Calculated properties

1. Cs2BaNp2O7 (space group I4/mmm): DFT-r2SCAN convex hull distance ΔE_hull 24 meV per atom, cohesive energy (E_coh) 5.65 eV/atom, volumetric mass density 7.23 g/cc, spin-orbit-corrected formation energy per atom -2.997 eV/atom
2. CaY2Te2Se2 (space group P2/m): DFT-HSE06 computed band gap 1.72 eV
3. Sc2InGa2 (space group P4/mbm): DFT-r2SCAN interband imaginary permittivity ε″ at 3 eV 14, interband imaginary permittivity ε″ at 5 eV 11
4. MnFeNi4 (space group C2/m): DFT-r2SCAN magnetization 1.56 T, spin polarisation at the Fermi level -47 %
5. Na4Ce3MnS8 (space group R-3m): DFT-r2SCAN avg. Bader charge (Na) 0.87 e, avg. Bader charge (Ce) 1.93 e, avg. Bader charge (Mn) 1.30 e, avg. Bader charge (S) -1.32 e
6. CsBiSiS4 (space group P21/c): r²SCAN+rVV10 size of the Bi NMR quadrupolar coupling CQ 90.4 MHz, highest NQR transition frequency for Bi 15.1 MHz, silicon electric field gradient (Vzz) 1.43 ×10²¹ V/m², EFG asymmetry parameter η at the Si site 0.56
7. AgZn3 (space group P63/mmc): DFT-r2SCAN closest Zn–Zn contact distance 2.71 angstrom, shortest Ag–Zn distance 2.74 angstrom
8. Y5RuPt2 (space group Pbam): DFT-r2SCAN mean Y Bader volume 17.2 Å³, mean Ru Bader volume 36.3 Å³, mean Pt Bader volume 36.4 Å³